{"formula": "BaGa3Al4", "sg": "P4/mmm, tetragonal", "case": "neutral Ga vacancy (8-fold site), 32-atom simulation cell", "xc": "r²SCAN+SOC", "remark": "doubtful", "density of states within about 0.4 eV of the Fermi level [states/eV per atom]": 0.233}
{"formula": "TiV3", "sg": "P4/nmm, tetragonal", "xc": "r²SCAN+rVV10", "computed band gap [eV]": 0.00}
{"formula": "Cs2NaTiBr6", "sg": "Fm-3m", "case": "(110) surface, 15.4 Å film", "xc": "HSE06", "largest spin moment on one atom [μB]": 0.915}
{"formula": "Ge3P4", "sg": "P-43m", "case": "In substituting for Ge, 1 in 24", "xc": "PET-MAD-S 1.6 (machine-learned potential)", "substitution energy [eV]": -0.01}
{"formula": "Co4Pt3Pd", "sg": "P4/mmm, tetragonal", "case": "substitutional Ga impurity at the Co site (next to 4 Co, 4 Pd and 4 Pt), dopant: Ga, 25%", "xc": "PBEsol+DMFT", "largest lasting moment of a d shell in the paramagnet [μB]": 1.729, "largest instantaneous moment of a d shell [μB]": 1.923}
{"formula": "RhCo6Pt", "sg": "P4/mmm, tetragonal", "case": "neutral Co vacancy (next to 8 Co, 2 Pt and 2 Rh), 32 atoms per supercell, pure elements as reference", "xc": "r²SCAN", "formation energy [eV]": 1.66}
{"formula": "Nb2GeO6", "sg": "Cc, monoclinic", "case": "substitutional Bi impurity at the Nb site (site 1 of 2), dopant: Bi, 25%", "xc": "HSE06", "lattice constant a [Å]": 17.03, "lattice constant b [Å]": 4.906, "lattice constant c [Å]": 5.602, "mean distance from the doped site to its 6 nearest neighbours [Å]": 2.085, "change in volume per atom [%]": 2.483}
{"formula": "BaIrSnGe", "sg": "P4/nmm, tetragonal", "case": "(1 0 0)-oriented surface, 6.3 Å thick film", "xc": "r²SCAN", "surface energy [J/m2]": 0.83}
{"formula": "Ru3Sn2S2", "sg": "R-3m, rhombohedral", "case": "neutral Sn-on-Ru antisite, 28 atoms per supercell, pure elements as reference", "xc": "optB88-vdW", "remark": "doubtful: it includes the strain energy of another functional's geometry", "formation energy [eV]": 1.77}
{"formula": "Pb4Sn2S3Se3", "sg": "Pmm2", "case": "neutral S vacancy (site 1 of 3), 24-atom cell, from the pure elements", "xc": "r²SCAN", "formation energy [eV]": 2.32}
{"formula": "Ca5Zn2Sb", "sg": "Fmmm, orthorhombic", "case": "neutral Ca vacancy (14-fold site), 32 atoms per supercell, pure elements as reference", "xc": "PBEsol", "formation energy [eV]": 0.96}
{"formula": "CaMg2Au2", "sg": "P4/mmm, tetragonal", "case": "neutral Ca-on-Au antisite, 30-atom simulation cell", "xc": "HSE06", "density of states within about 0.4 eV of the Fermi level [states/eV per atom]": 0.410}